trigonal SnSiGe2 [P3m1], uniaxial strain ε = +1.5% along [1-100] by PBEsol -> lowest optical phonon at the zone centre (negative if imaginary) 33.02 cm⁻¹